Simulation summary

crystal, symmetry, method, mean atomic volume [Å3/atom]
Au4 Cl1 P1, "P-1, no. 2", r2SCAN+rVV10, 21
ordered In0.5Ga1.5O3, "Cm, no. 8", r²SCAN, 11
O5 Pb3 Zr1, "P21/c, no. 14", r2SCAN+rVV10, 18
B2 Rh1 Sc3, "Pmmm, no. 47", r²SCAN, 15
Li3 Nb1 O3, "R-3, no. 148", r²SCAN, 9
Ti3Ru2Ir3Si2O20, Cmm2, r2SCAN+U, 10
Al3 C1 O2, "P321, no. 150", r2SCAN+rVV10, 10
Cs2 Ni1 O3, "Cmce, no. 64", r²SCAN, 22
Ag1 Al1 O3 Zn1, "Cm, no. 8", r²SCAN, 11
Al2BiSb, I-42d, r2SCAN+rVV10, 30
BeAlVSiO4(PO4), P3, r2SCAN+U, 11
Ir1 N2 O7, "P1, no. 1", r2SCAN+rVV10, 12
Mn1 Si1 Y1, "P4/nmm, no. 129", r²SCAN, 19
Ge1 P2, "Pnma, no. 62", r²SCAN, 23
As2 Ca1 Si1, "I-42d, no. 122", r²SCAN, 24
BaMo2O7, Cmc21, r²SCAN, 14